DFT results

We ran PBEsol on a neutral vanadium-on-molybdenum antisite defect (site 1 of 3) in Ge₅Mo₃Si₃V (space group No. 6) (24-atom cell) and found that its density of states within about 0.4 eV of the Fermi level is 0.355 states/eV per atom.
We ran r2SCAN on RuO2 (space group P42/mnm) and found that its density of states within about 0.4 eV of the Fermi level is 0.611 states/eV per atom.
When Mo₂NbSe₂Te₄ (space group No. 156) is calculated with LDA, the density of states within about 0.4 eV of the Fermi level is 0.484 states/eV per atom.
When Ca5Si2Bi (space group Fmmm) is calculated with LDA, the density of states within about 0.4 eV of the Fermi level is 0.355 states/eV per atom.
We ran PBEsol on niobium at the zirconium position (8-fold site) in NSi₃Zr₅ (space group No. 193) (1 in 20) and found that its density of states within about 0.4 eV of the Fermi level is 0.404 states/eV per atom.
When aluminum at the gallium position in Ga₂In₆Sr (space group No. 123) (1 in 8) is calculated with HSE06, the density of states within about 0.4 eV of the Fermi level is 0.387 states/eV per atom.
We ran PBEsol on a neutral vacancy on the silicon sublattice (5-fold site) in La₂MgRh₄Si₃ (space group No. 115) (30-atom cell) and found that its density of states within about 0.4 eV of the Fermi level is 0.554 states/eV per atom.
We ran WC on a neutral Pd vacancy in Ba4PdZn3 (space group Pmm2) (32-atom cell) and found that its density of states within about 0.4 eV of the Fermi level is 0.811 states/eV per atom.
When cadmium at the aluminum position (site 1 of 3) in Al₄In₃MgSr₂ (space group No. 115) (1 in 16) is calculated with TM, the density of states within about 0.4 eV of the Fermi level is 0.290 states/eV per atom.
When a neutral Mg interstitial in MgY2Ni (space group P4/mmm) (32-atom cell) is calculated with mBEEF, the density of states within about 0.4 eV of the Fermi level is 0.683 states/eV per atom.
When Nb2Pd2Pt (space group Cmcm) is calculated with MS-B86bl, the density of states within about 0.4 eV of the Fermi level is 0.707 states/eV per atom.
When InPbRu (space group No. 74) is calculated with r2SCAN+SOC, the density of states within about 0.4 eV of the Fermi level is 0.665 states/eV per atom.